Computed values

r2SCAN run on amorphous mixed oxide of indium, gallium and zinc in the atomic proportions 2:1:3, O atom (bonded to 1 In and 2 Ga; 3.65 Å from the defect) at an O vacancy holding two H (charge +2; as one H on metal and a hydroxyl; the missing O was bonded to 1 In and 2 Zn; nearest metals Zn at 1.9 Å, In at 2.2 Å, Zn at 2.4 Å, In at 3.1 Å and Zn at 3.6 Å) (remark: not checked against measurements; a learned potential made the glass; without the cell's charged background, about 0.2 eV higher per unit of positive charge; with the core hole its sign may differ) finished: initial-state O 1s core-level binding energy shift relative to the O average in the defect-free film = 0.23 eV, O 1s binding energy shift in the initial-state approximation, relative to the same atom without the defect = 0.11 eV
PBE0-D3(BJ)//ωB97X-D3(BJ) run on the gas-phase dissociation BClI → BCl + I (remark: not checked against measurements) finished: bond dissociation energy at 0 K = 2.23 eV
rev-vdW-DF2 run on reaction EtCpH* → (EtCp)* + H* on Si-terminated NiSi2(111), EtCpH: 1-ethylcyclopentadiene (remark: this method missed its lab check) finished: activation energy (Ea) relative to the adsorbed reactant state = 1.08 eV, ETS relative to the gas-phase reactant = -0.38 eV
RPBE//r2SCAN+rVV10 run on hydroxylated m-HfO2(001) (7.6 bridging OH nm⁻²), etch step HF(g) → F (on 1 Hf) + H (on 1 O) (HF splitting its H-F bond, starting over Hf and O), 1.06 nm^2 surface supercell (remark: not checked against measurements) finished: ΔE from the separated reactants to the product = -0.93 eV
r2SCAN ΔSCF run on amorphous In-Zn-O with In:Zn = 1:5, O atom (neighbours Zn at 1.91 Å (which has 3 O), Zn at 2.01 Å (3 O), In at 2.18 Å (5 O), In at 2.26 Å (5 O); 2.08 Å from the defect) at an O vacancy holding one H (charge -1; as H on metal; the missing O was bonded to 1 In and 3 Zn; nearest metals Zn at 1.8 Å, Zn at 2.2 Å, In at 2.3 Å, Zn at 2.5 Å and Zn at 3.1 Å) (remark: not checked against measurements; a learned potential made the glass; it may ionize in a larger cell; metals trap two of the electrons, and in HSE06 such forms are almost never as stable as charge +1; without the cell's charged background, about 0.2 eV higher per unit of positive charge) finished: oxygen 1s core-level binding energy minus its mean value in the film without defects = -0.20 eV
PBEsol ΔSCF on r2SCAN geometries run on diamond cubic silicon (Fd-3m), N–O defect pair (N(Si)–O(i)), charge -1, atom: O with 2 Si at 1.62 to 1.64 Å, part of the defect (remark: such values missed their lab check; one k-point can split like atoms by about 0.3 eV) finished: O 1s core-level binding energy shift relative to interstitial O in charge state 0 = 0.00 eV
ωB97M-V/SMD//B3LYP-D4 run on the intermediate in the aqueous cleavage of the Ge-Sn bond of GeH2(OH)-SnH3 (a cluster model of GeSn) by OH⁻, 3 further explicit waters, etchant at 1 mol/L, direct path with no adduct; at this point: with the bond broken and a new group on the center finished: q_IAO(central Ge) = 1.17 e, IAO charge on the leaving Sn = -0.18 e
ωB97X-D3(BJ) run on MoF6 + Al(CH3)2Cl → MoClF5 + Al(CH3)2F (gas-phase ligand exchange) finished: change in entropy from reactants to products at 298 K and 1 bar = 16.6 J/(mol K), ΔZPVE from reactants to products = -0.8 kJ mol⁻¹
RPBE on rescaled PBEsol geometries run on CoAl (Pm-3m), free-standing 0.8 nm thick (110) film, 4 atomic layers, with 8.9 F atoms/nm² adsorbed in an ordered layer on the top face, 300 K, current along [001] (remark: not checked against measurements) finished: ballistic conductance per unit width G/W = 8.91 G₀/nm, specific ballistic conductance Gb/A = 0.850 ×10¹⁵ S/m², ratio of ballistic conductance per cross-sectional area to that of the bulk = 1.82, conductivity relative to bulk at the same constant relaxation time = 1.23, ballistic conductance normalised by that of the bare film for the same transport direction = 0.966
PBEsol ΔSCF on HSE06 geometries run on amorphous Al2O3 on amorphous InGaZn4O7, O atom (bonded to 1 H at 0.96 Å and 2 Al at 1.79 to 1.81 Å; bonded to the added H; 4.3 Å into the amorphous Al2O3 from the interface) at an O vacancy with added 2 H (charge +2; 1.4 Å into the amorphous Al2O3 from the interface) in a stack (remark: atoms' shifts narrowly missed their lab check; one small model of the interface; includes a wider rearrangement of the stack) finished: ΔEB(O 1s) relative to the same atom in the defect-free system = 2.58 eV, initial-state contribution to the O 1s core-level shift relative to the same atom without the defect = 2.09 eV, final-state contribution to the O 1s core-level shift relative to the same atom without the defect = 0.49 eV
HSE06 run on alpha-quartz SiO2 (P3221), Zr on Si's site next to a vacancy of O, charge -1, spin 1/2, about C1 symmetry, nucleus: Si with 4 O at 1.58 to 1.63 Å, 3.27 Å from the atom with the most spin (remark: the isotropic part lacks core polarization) finished: ²⁹Si a_iso = -19.7 MHz, ²⁹Si anisotropic hyperfine parameter b (with A∥ = a + 2b) = -1.09 MHz
rev-vdW-DF2 run on Se vacancy filled by NH in a freestanding 2H-MoSe2 monolayer (remark: not checked against measurements) finished: formation energy when neutral (from N2 gas, H2 gas and solid Se) = -0.09 eV
CCSD(T)//PBE0-D3(BJ) run on the gas-phase reaction Ti(vinyl)Cl3 → TiCl3 + vinyl (remark: not checked against measurements) finished: bond dissociation enthalpy at 298 K = 256.9 kJ mol⁻¹
r2SCAN ΔSCF on r2SCAN+rVV10 geometries run on bare α-Al2O3(0001), surface Al atom (bonded to 3 O, and to I of the adsorbate; 0.5 Å above the adsorbate-free surface's top heavy atom) beside reacted HfI4 (split into HfI3 (on Al and O) and I (on Al)), coverage 0.73 per nm² (remark: its lab check passed, but had no case like this; its calibration, in a metal, may not carry over; other products may be lower) finished: Al 2p3/2 XPS binding energy referred to the vacuum level of the surface before adsorption and calibrated to a single measured peak = 77.78 eV
transition-state theory on r2SCAN+rVV10 run on amorphous Si-O-C network in which 9% of the atoms are C and none are H (model stoichiometry Si42C10O64), reaction Si-O + HCl → Si-Cl + H-O of one molecule with one Si-O bond, one bond chosen for a low TS, 1.7 Å long, coordination 3 O + 1 C at the attacked Si and 2 Si at the leaving O, angle at that O 125° (remark: not checked against measurements; the glass is a bond-switching model; may be several orders of magnitude too high; no tunnelling or back reaction) finished: intrinsic rate constant at 25 °C with the molecule in place at the bond (log10 of the value in s⁻¹) = -1.7, log10 of the number of reactions per bond per second at 25 °C when equilibrated with the gas at 1 bar = -1.8
r2SCAN ΔSCF run on InGaZnO4 (amorphous, quench rate = 3 K/ps), O atom (neighbours Zn at 2.08 Å (which has 4 O), Ga at 2.13 Å (4 O), In at 2.16 Å (6 O), In at 2.17 Å (5 O); 2.52 Å from the defect) at interstitial H (charge -1; as H on metal; nearest metals Ga at 1.6 Å, Zn at 1.8 Å, Zn at 2.5 Å, Ga at 2.6 Å and Zn at 2.7 Å) (remark: not checked against measurements; a learned potential made the glass; usually not the lowest form at this charge; without the cell's charged background, about 0.2 eV higher per unit of positive charge) finished: oxygen 1s core-level binding energy minus its mean value in the film without defects = -0.59 eV
LDA run on wurtzite Ga0.75Sc0.25N with O on 6.25% of the anion sites and compensating vacancies on 2.08% of the cation sites, stress-free, one quasi-random Ga35Sc12N45O3 cell (remark: the same calculation in HSE06 missed its lab check) finished: calculated band-gap energy (counting any defect levels) = 1.91 eV
HSE06-D3(BJ)//r2SCAN+rVV10 run on amorphous Si3N4, surface groups: 4.3 NH2/nm² + 4.3 NH/nm², reaction [C2H3O2]* + Ru(dmbd)(CO)3 → [C2H3O2]Ru(dmbd)(CO)2* + CO (Ru(dmbd)(CO)3 = tricarbonyl(2,3-dimethylbutadiene)ruthenium) at a full inhibitor layer of acetic acid (bound by AcOH + NH2* → C2H3O2* + NH3; 4.3 per nm²), less one molecule per cell,, simulation cell cross-section 1.16 nm² (remark: not checked against measurements; its edge-sharing tetrahedra may be unusually reactive; one patch of a glass that a learned potential made; the slab has a lower form) finished: reaction energy from the separated reactants to the adsorbed products = 0.70 eV, ΔE_rxn (separated reactants → separated products) = 0.97 eV
CCSD(T)//ωB97X-D3(BJ) run on the gas-phase dissociative electron attachment e⁻ + AuCl(NH3) → Au(NH3) + Cl⁻ (remark: not checked against measurements) finished: minimum energy thermochemically required for the reaction at 0 K = 0.84 eV
r2SCAN+rVV10//rev-vdW-DF2 run on cyclo[CH2CH2CH2CH2CH2] adsorbed on Rh(211) (remark: the same calculation in rev-vdW-DF2 missed its lab check; the slab's lower magnetic state isn't used) finished: energy of adsorption (negative = exothermic) = -0.89 eV, formation energy ΔEf with respect to gaseous CH4 and H2 = 3.04 eV
RPBE//rev-vdW-DF2 run on reaction Ru(EtCp)2(g) + 28 O3(g) → Ru(s) + 14 CO2(g) + 9 H2(g) + 28 O2(g) (remark: this method missed its lab check, putting depositions too far uphill) finished: reaction energy from total electronic energies = -95.27 eV, Gibbs free energy change at 200 °C for gaseous reactants and products each at 1 bar = -110.70 eV, Gibbs free energy change at 300 °C for gaseous reactants and products each at 1 bar = -113.69 eV, Gibbs free energy change at 400 °C for gaseous reactants and products each at 1 bar = -116.64 eV
B2GP-PLYP-D3(BJ)//ωB97X-D3(BJ) run on the gas-phase dissociative electron attachment e⁻ + YH3 → YH2 + H⁻ (remark: not checked against measurements) finished: minimum energy thermochemically required for the reaction at 0 K = 2.45 eV
r2SCAN + SOC run on Ni3Sn (P63/mmc) (remark: not checked against measurements) finished: Sharvin conductance per unit area through the (0001) plane = 0.808 ×10¹⁵ S/m², Sharvin conductance per unit area through the (10-10) plane = 0.431 ×10¹⁵ S/m², Sharvin conductance per unit area through the (11-20) plane = 0.451 ×10¹⁵ S/m², Sharvin conductance per unit area through the (10-11) plane = 0.660 ×10¹⁵ S/m², ballistic conductance per area, mean over all planes = 0.578 ×10¹⁵ S/m²
HSE06 run on Pb-doped monoclinic Hf0.5Zr0.5O2 (P21/c) with Pb on 3.12% of cation sites and charge-compensating vacancies on 1.56% of O sites, 0 GPa, Zr16Hf15PbO63 quasirandom supercell, single configuration (remark: not checked against measurements) finished: shortest lattice parameter of the pseudocubic cell = 5.136 Å, intermediate-length cell edge in the pseudocubic setting = 5.208 Å, longest pseudocubic lattice constant = 5.315 Å